We ran LDA on the (110) surface of TiNbMnRu (space group F-43m) (6.5 Å film) and found that its total magnetic moment per atom is 0.34 μB/atom.

We ran BEEF-vdW on a (10-10) film of CoSn (about 10 Å thick, with Pb for the outermost Sn) and found that its total magnetic moment per atom is 0.44 μB/atom.

When a (100) film of Pd4AgSn (about 8 Å thick (on the ordered crystal's own axes), with Ni for the outermost Pd) is calculated with TM, the total magnetic moment per atom is 0.09 μB/atom.

When a film, in (010) orientation, of W₄B₃ (about 8 Å thick, with Cr for the outermost W) is calculated with HSE06, the total magnetic moment per atom is 0.68 μB/atom.

When Fe6SiGe2 (space group P-62m) is calculated with r2SCAN, the total magnetic moment per atom is 1.46 μB/atom.

We ran LDA on the (100) face of Fe₇Si (space group I4/mmm, #139) (5.9 Å film) and found that its total magnetic moment per atom is 1.89 μB/atom.

When CrAsTe (space group Pca2₁, #29) is calculated with HSE06, the total magnetic moment per atom is 1.00 μB/atom.

When the (110) face of Ba₂TbSbO₆ (space group Fm3̄m, #225) (8.9 Å film) is calculated with PBEsol, the total magnetic moment per atom is 0.60 μB/atom.

When MnFe₃Se₄F₄ (space group P3m1, #156) is calculated with TM, the total magnetic moment per atom is 1.08 μB/atom.

We ran LDA on a free-standing 2D crystal of CrClBr₂ (space group C2/m, #12) (2 layers) and found that its total magnetic moment per atom is 0.75 μB/atom.

We ran PBEsol+U on the (101̄0) face of TiMn₂O₆ (space group P3̄1m, #162) (8.3 Å film) (remark: not the ground state) and found that its total magnetic moment per atom is 0.67 μB/atom.

When the (110) face of Ir₄Rh₅Ni (space group P4/mmm, #123) (3.8 Å film) is calculated with PBEsol, the total magnetic moment per atom is 0.06 μB/atom.

We ran r2SCAN on MnCr2TaO8 (space group Cmmm) (remark: not the ground state) and found that its total magnetic moment per atom is 0.67 μB/atom.

When CoNiCu₃Al₅ (space group P4mm, #99) is calculated with PBEsol, the total magnetic moment per atom is 0.05 μB/atom.

When the (110) surface of NiAlS2 (space group I-42d) (5.5 Å film) is calculated with HSEsol, the total magnetic moment per atom is 0.25 μB/atom.

When Pt4PdNi5 (space group P4/mmm) is calculated with vdW-DF2, the total magnetic moment per atom is 0.45 μB/atom.

When WVO4 (space group Pmn21) is calculated with rev-vdW-DF2+U, the total magnetic moment per atom is 0.32 μB/atom.

When the (010) face of FeSeO (space group P2₁/c, #14) (10.3 Å film) is calculated with r2SCAN, the total magnetic moment per atom is 1.10 μB/atom.

When Mn₂FeAs (space group F4̄3m, #216) is calculated with PBEsol, the total magnetic moment per atom is 0.75 μB/atom.

We ran PBEsol on CoNi4Cu3 (space group P1) and found that its total magnetic moment per atom is 0.44 μB/atom.

We ran LDA on the (110) face of WMo₂Cr (space group F4̄3m, #216) (8.7 Å film) (remark: doubtful) and found that its total magnetic moment per atom is 0.11 μB/atom.

When the (101̄1) face of Fe₇Pt₆ (space group R3̄m, #166) (4.1 Å film) is calculated with PBEsol, the total magnetic moment per atom is 1.77 μB/atom.

When a free-standing 2D crystal of chromium thiochloride (space group P3m1, #156) (1 layer) is calculated with r2SCAN+rVV10, the total magnetic moment per atom is 1.00 μB/atom.

When BaCaIr₂O₈ (space group C2, #5) is calculated with r2SCAN, the total magnetic moment per atom is 0.17 μB/atom.

When the (001) face of TiPd₄Ni₃Ge₄ (space group P4̄2m, #111) (19.2 Å film) is calculated with HSE06, the total magnetic moment per atom is 0.20 μB/atom.

When the (101̄0) face of iron tetraboride (space group P6₃/mmc, #194) (4.9 Å film) is calculated with HSE06, the total magnetic moment per atom is 0.52 μB/atom.

When a film, in (110) orientation, of CoPt₂Cu (about 8 Å thick, with Ir for the outermost Co) is calculated with r2SCAN, the total magnetic moment per atom is 0.57 μB/atom.

When a film, in (0001) orientation, of Ru₂Co₅ (about 14 Å thick ({111} on the underlying cubic axes)) is calculated with LDA, the total magnetic moment per atom is 1.02 μB/atom.

We ran r2SCAN on Mn₅FeNi₄ (space group P4/m, #83) and found that its total magnetic moment per atom is 2.46 μB/atom.

When Sc₆IrO₁₂ (space group R3̄, #148) is calculated with HSE06, the total magnetic moment per atom is 0.16 μB/atom.

When Co₁₁Pb₅ (space group Pm3̄m, #221) is calculated with r2SCAN, the total magnetic moment per atom is 1.06 μB/atom.

We ran HSE06 on the (110) surface of MoCo2Al (space group Fm-3m) (8.2 Å film) and found that its total magnetic moment per atom is 0.73 μB/atom.